r²SCAN+rVV10 gives ordered In₀.₂₅Ga₀.₇₅Se₀.₇₅S₀.₂₅ [P3m1, #156] (ε_biax = +2% in the (0001) plane, all other strains zero) a hole mass (harmonic mean over directions) of 0.324 m_e, an energy relative to the unstrained cell of 7.369 meV/atom and a mean in-plane stress, positive in tension of 2.267 GPa.

DFT (LDA) predicts that ordered In₀.₁₂₅Ga₀.₈₇₅P [P3m1, #156] ((0001) plane strained biaxially by +3%) has a hole mass (harmonic mean over directions) of 0.298 m_e and a mean in-plane stress, positive in tension of 5.315 GPa.

DFT (r2SCAN) gives ordered Ba₀.₅Sr₀.₅ZrO₃ [P4/mmm, #123] ((001) plane strained biaxially by +3.6%) (remark: doubtful) a hole mass (harmonic mean over directions) of 1.355 m_e.

DFT (PBEsol) gives ordered PbZr₀.₅Ti₀.₅O₃ [Pmm2, #25] (uniaxially strained by +1.5% along [100]) a hole mass (harmonic mean over directions) of 0.517 m_e, an energy relative to the unstrained cell of 1.465 meV/atom and a uniaxial stress, positive in tension of 2.370 GPa.

DFT (LDA) gives GaAl₂N₃ [Immm, #71] (uniaxially strained by +1.6% along [100]) (remark: doubtful) a hole mass (harmonic mean over directions) of 0.703 m_e.

rev-vdW-DF2 predicts that LiAgCl₂ [I4₁/amd, #141] has a hole mass (harmonic mean over directions) of 0.618 m_e.

GFN1-xTB (tight binding) gives B₆N₅P [R32, #155] (at 4 GPa) a hole mass (harmonic mean over directions) of 0.678 m_e.

DFT (PBE) predicts that GaAl₅P₃As₃ [Cm, #8] has a hole mass (harmonic mean over directions) of 0.259 m_e.